Computed values

crystal	space group	method	ρ [g cm⁻³]	signed distance to the hull of all other phases (positive above) [meV per atom]	cohesive energy [eV per atom]	density of states at the Fermi level [per eV per atom]
orthorhombic Ga₄Ru₃Ni	Pmmm, no. 47	r2SCAN	10.12	3	4.75	0.34